Compound	Symmetry	Case	Method	Result
GeSi	No. 1	at a pressure of 10 GPa	DFT-PBE	longest center-to-vertex distance in the Ge coordination polyhedron 2.449 angstrom; (V − V0)/V0 -10.79 %
GeHfSi3Ti	No. 5	(010) plane strained biaxially by -0.8%	DFT-PBE	longest center-to-vertex distance in the Ge coordination polyhedron 3.339 angstrom; lattice strain Δd/d0 of the (010) planes 0.206 %
PdNiGe2	Pmn21	-2.4% biaxial strain in the (010) plane	DFT-PBE	longest center-to-vertex distance in the Ge coordination polyhedron 2.934 angstrom; lattice strain Δd/d0 of the (010) planes 3.197 %
CGe2Si	No. 25	uniaxially strained by -1% along [010]	DFT-PBE	longest center-to-vertex distance in the Ge coordination polyhedron 2.514 angstrom; average lateral strain 0.244 %
W3MoGeSi7	Amm2	+1.5% biaxial strain in the (010) plane	DFT (r2SCAN)	longest center-to-vertex distance in the Ge coordination polyhedron 2.694 angstrom; lattice strain Δd/d0 of the (010) planes -0.741 %
MnP-type GeNi	-	(001) plane strained biaxially by +1%	DFT-PBEsol	longest center-to-vertex distance in the Ge coordination polyhedron 2.481 angstrom; lattice strain Δd/d0 of the (001) planes -1.276 %
Ti4GeSi7	C2	+2.4% uniaxial strain along [001]	DFT-PBE	longest center-to-vertex distance in the Ge coordination polyhedron 2.809 angstrom; average lateral strain -0.369 %
Ge2N4Si	No. 11	(010) plane strained biaxially by -2.4%	DFT-PBE	longest center-to-vertex distance in the Ge coordination polyhedron 1.852 angstrom; lattice strain Δd/d0 of the (010) planes 1.237 %